First-principles data

According to DFT (PBEsol), Co$_{3}$Tl$_{2}$O$_{8}$ in C2/m, no. 12 has a density of states within about 0.4 eV of the Fermi level of 0.655 states/eV per atom, a spin polarisation near the Fermi level of -24.19 %, a shear modulus (Hill average) of 57.34 GPa, a Young's modulus (Hill average) of 153.2 GPa, a highest zone-centre vibration of the computed cell of 623.7 cm⁻¹ and a largest spin moment on one atom of 0.316 μB.
At the DFT (LDA) level, Fe substituting for Mn in YMn4Al8 in I4/mmm (25% Fe) shows a density of states within about 0.4 eV of the Fermi level of 0.720 states/eV per atom, a spin polarisation near the Fermi level of -12.87 %, a net spin moment of the cell of 7.341 μB and a largest spin moment on one atom of 2.053 μB.
According to PBEsol+D3(BJ), the (100) facet of In$_{5}$GaSb$_{6}$ in C2, no. 5 (film thickness 20.5 Å) has an ionization potential of 4.40 eV.
According to AM05, MgAuZn$_{2}$ in I-4m2, no. 119 has a lowest optical phonon at the zone centre (negative if imaginary) of 121.4 cm⁻¹.
According to DFT (PBEsol), a neutral Hf vacancy defect (VHf) (3-fold site) in Cr$_{2}$Hf$_{2}$C$_{3}$ in R3m, no. 160 (simulation box of 28 atoms) (remark: doubtful) has a density of states within about 0.4 eV of the Fermi level of 0.497 states/eV per atom, a spin polarisation near the Fermi level of -29.45 %, a net spin moment of the cell of 2.711 μB and a largest spin moment on one atom of 1.301 μB.
At the hybrid DFT (HSE06) level, PdTl$_{2}$Cl$_{6}$ in Fm-3m, no. 225 (remark: doubtful: two programs disagree under PBEsol) shows a calculated band gap of 2.26 eV.
According to rSCAN, SnPt$_{4}$Se$_{10}$ in P-3m1, no. 164 (remark: doubtful: it includes the strain energy of another functional's geometry) has a formation energy of -0.42 eV per atom.
At the N12 level, the (101) facet of FeRh$_{3}$Al$_{2}$ in P4/mmm, no. 123 (film thickness 5.6 Å) shows a work function of 4.02 eV.
According to HISS, a neutral Ca vacancy defect (VCa) in Ca$_{2}$Ag$_{4}$ZnGa$_{3}$ in P-4m2, no. 115 (simulation box of 30 atoms) has a density of states within about 0.4 eV of the Fermi level of 0.378 states/eV per atom.
According to TPSS, an Al-for-In substitution (AlIn) in Au$_{5}$In in R32, no. 155 (sublattice concentration 1/4) (remark: doubtful) has a density of states within about 0.4 eV of the Fermi level of 0.323 states/eV per atom.
At the DFT (r2SCAN) level, the (100) facet of Fe$_{3}$Ir in Pmmn, no. 59 (film thickness 6.0 Å) shows a spin polarisation near the Fermi level of -51.19 % and a largest spin moment on one atom of 3.197 μB.
At the PET-OMat-S (machine-learned potential) level, Hf$_{4}$Ni$_{4}$Si$_{5}$Ge$_{3}$ in Cm, no. 8 shows a volume of 15.1 Å³ per atom.
Experiment gives Bi2Se2Te (skippenite, R-3m) a density of 7.94 g/cm³ (calculated from X-ray cell). According to HSE06+D3, Bi$_{2}$Se$_{2}$Te in R3m, no. 160 has a lattice constant a of 4.210 Å, a lattice constant c of 30.03 Å, a density of 7.603 g/cm³, a mean distance to the nearest neighbour of 2.960 Å and a mean spacing of the layers of 10.01 Å.
According to r2SCAN+SOC, a Hf-for-W substitution (Hf$_\text{W}$) in VWCr$_{2}$ in P4/mmm, no. 123 (sublattice concentration 1/8) has a substitution energy of 0.96 eV.
Measurements on bulk Bi2Te3 (R-3m) find a smallest direct gap of 0.18 eV. According to hybrid DFT (HSE06), a nanosheet of tellurobismuthite (Bi$_{2}$Te$_{3}$) (3-layer stack) has a calculated smallest direct gap of 0.932 eV.
According to DFT (PBEsol), the (11-20) facet of Ti$_{2}$PdN in P6$_{3}$/mmc, no. 194 (film thickness 4.4 Å) has a surface energy of 2.30 J/m².
According to hybrid DFT (HSE06), a neutral Zn vacancy defect (VZn) (site 2 of 5) in RhZn$_{15}$ in P312, no. 149 (simulation box of 48 atoms) has a density of states within about 0.4 eV of the Fermi level of 0.219 states/eV per atom.
According to r2SCAN+rVV10, a nanosheet of YHBrI in P6$_{3}$mc, no. 186 (1-layer slab) has a calculated band gap of 3.87 eV.
According to DFT (r2SCAN), the (110) facet of half-Heusler TiNiGe (film thickness 11.9 Å) has an ionization potential of 4.28 eV.
According to DFT (PBEsol), the (010) facet of SnGeTe$_{2}$ in Cm, no. 8 (film thickness 10.7 Å) has a mean distance to the nearest neighbour of 2.810 Å, a distance between the film's outermost nuclei of 8.753 Å and a shortest distance between two atoms of 2.639 Å.
At the r2SCAN+rVV10 level, a neutral Ni-on-Pt antisite (NiPt) (8-fold site) in Pt$_{2}$Ni$_{3}$Sn$_{4}$ in P3m1, no. 156 (simulation box of 36 atoms) shows a density of states within about 0.4 eV of the Fermi level of 0.431 states/eV per atom.
According to hybrid DFT (HSE06), SrSnO$_{3}$ in P2$_{1}$/m, no. 11 has a lattice constant a of 6.259 Å, a lattice constant b of 4.089 Å and a lattice constant c of 6.939 Å.
According to r2SCAN-L, FeAl$_{2}$ in Fd-3m, no. 227 has a density of states within about 0.4 eV of the Fermi level of 0.649 states/eV per atom.
At the DFT (PBEsol) level, a neutral O vacancy defect (VO) (next to 1 Al, 1 Ga and 2 Ni) in NiGaAlO$_{4}$ in Imma, no. 74 (simulation box of 28 atoms) (remark: not the ground state; doubtful: the moment doesn't fit the electron count, so bands are partly filled on this k-mesh) shows a net spin moment of the cell of 7.872 μB and a largest spin moment on one atom of 1.545 μB.